* C28H24N2O4S4 (P-1), under an applied pressure of 0.5 GPa: PET-MAD-S 1.6+D3(BJ) (machine-learned potential) (remark: without LO-TO splitting) top zone-centre optical mode 3219 cm^-1
* GaAl2Bi3 (P3m1): PET-OMat-S (machine-learned potential) (remark: without LO-TO splitting) top zone-centre optical mode 280 cm^-1
* Mg2Pd (Fm-3m): LDA (remark: without LO-TO splitting) top zone-centre optical mode 272 cm^-1
* Ir2V3Zr3 (Pmm2): PBEsol (remark: without LO-TO splitting) top zone-centre optical mode 302 cm^-1
* S3Sn5Te2 (Immm): LDA (remark: without LO-TO splitting) top zone-centre optical mode 206 cm^-1
* Ba3Ce4O9 (R3): MACE-MPA-0 (machine-learned potential) (remark: without LO-TO splitting) top zone-centre optical mode 479 cm^-1
* CGe4Sn7 (P3m1): PET-OMat-S (machine-learned potential) (remark: without LO-TO splitting) top zone-centre optical mode 495 cm^-1
* PbMn2Cl6 (P-31m): PBEsol (remark: without LO-TO splitting) top zone-centre optical mode 255 cm^-1
* C2WZr2 (P4/mbm): HSE06 (remark: without LO-TO splitting) top zone-centre optical mode 568 cm^-1
* magnesium dichloride, freestanding sheet, +0.5% in-plane biaxial strain: PBEsol (remark: without LO-TO splitting) top zone-centre optical mode 392 cm^-1
* Rh4CoAl5 (P4/mmm): SevenNet-0 (machine-learned potential) (remark: without LO-TO splitting) top zone-centre optical mode 372 cm^-1
* C4F12O5Sb2 (C2/c), under an applied pressure of 2 GPa: rVV10 (remark: without LO-TO splitting) top zone-centre optical mode 1577 cm^-1
* Hg4PbS2Se4Zn (Cm): PET-OMat-S (machine-learned potential) (remark: without LO-TO splitting) top zone-centre optical mode 271 cm^-1
* Pb3HgTe4 (P4/mmm): PBEsol (remark: without LO-TO splitting) top zone-centre optical mode 113 cm^-1
* Cs2N4TiW (I-4): PBEsol (remark: without LO-TO splitting) top zone-centre optical mode 1075 cm^-1
* Al5As2In3P6 (R3m): PET-OMAD-S (machine-learned potential) (remark: without LO-TO splitting) top zone-centre optical mode 440 cm^-1
* AuCuNi2Sn4 (P-3m1): MACE-MPA-0 (machine-learned potential) (remark: without LO-TO splitting) top zone-centre optical mode 213 cm^-1
* GeSi2Sn (Pmm2), +1.5% equibiaxial strain in (001): r2SCAN (remark: without LO-TO splitting) top zone-centre optical mode 436 cm^-1
* AlHfN (P4/nmm): PBEsol (remark: without LO-TO splitting) top zone-centre optical mode 529 cm^-1
* Lu3Si7 (Cmmm): MACE-MPA-0 (machine-learned potential) (remark: without LO-TO splitting) top zone-centre optical mode 406 cm^-1
* Hf5In (Cmmm): MACE-MPA-0 (machine-learned potential) (remark: without LO-TO splitting) top zone-centre optical mode 129 cm^-1
* H2N2TiZr (P4mm): MACE-MPA-0 (machine-learned potential) (remark: without LO-TO splitting) top zone-centre optical mode 1039 cm^-1
* C3H5Br5NNb (Pna21): r²SCAN+D3(BJ) (remark: without LO-TO splitting) top zone-centre optical mode 3140 cm^-1
* CrPd6Pt (P4/mmm): PET-OMat-S (machine-learned potential) (remark: without LO-TO splitting) top zone-centre optical mode 207 cm^-1